## cubic scandium trialuminide [#221], fluorine trapped by the aluminum vacancy, F coordination: 1 Al + 2 Sc, incl. E_f(V_Al) vs. elemental Al, F source: HF, H2 released
PBEsol on rescaled r2SCAN geometries results
remark: not checked against measurements
solution energy without ZPE correction: 1.32 eV
solution energy with zero-point vibrational energy (ZPVE) evaluated at the r2SCAN level: 1.25 eV

## TiN [Fm-3m], interstitial Cu
RPBE on r2SCAN geometries results
remark: not checked against measurements
E_sol(Cu) vs. bulk Cu: 7.45 eV

## hexagonal pentatitanium trisilicide [#193], interstitial nickel (Ni_i)
PBEsol on r2SCAN geometries results
remark: not checked against measurements; a lower electronic state may exist
E_sol(Ni) vs. bulk Ni: 0.35 eV

## densified vitreous SiO2, one Cl2 molecule, lowest-energy site in one cell, centered 2.48 Å from the nearest atom of the pristine glass, shortest contact Cl–O 2.61 Å
rev-vdW-DF2 on r2SCAN+rVV10 geometries results
remark: not checked against measurements; the glass is a bond-switching model; for the intact gas, which may also react with the glass
ΔE_sol (free gas → dissolved state, negative if exothermic): 0.42 eV

## interstitial Na atom in Si-rich hydrogenated amorphous silicon nitride (a-SiN:H) containing 13 at.% H, in the 0 charge state, mean over the most stable site of each cell
PBEsol on r2SCAN geometries results
remark: not checked against measurements; the glass is a bond-switching model; charge or spin leaves the guest in some cells
insertion energy relative to bulk Na: -0.15 eV
E_sol (ref. free Na atom): -1.30 eV

## Mg interstitial in a-Ru50Ta50, largest-void insertion with ionic relaxation, mean of the per-site values
r²SCAN results
remark: not checked against measurements; a learned potential made the glass
insertion energy relative to bulk Mg: 0.88 eV

## TaSi2 [P6222], Ti on Ta's site
r²SCAN results
remark: not checked against measurements
defect formation energy of dissolved Ti, chemical potentials fixed by bulk Ti and bulk Ta: -0.36 eV

## fluorosilicate glass (SiOF) with 7% F (modelled as Si36F8O68), one HF molecule, at one cell's lowest site, centred 2.54 Å from the nearest atom of the undisturbed glass, closest contact H to F 1.69 Å
rev-vdW-DF2 on r2SCAN+rVV10 geometries results
remark: not checked against measurements; the glass is a bond-switching model
ΔE_sol (free gas → dissolved state, negative if exothermic): -0.37 eV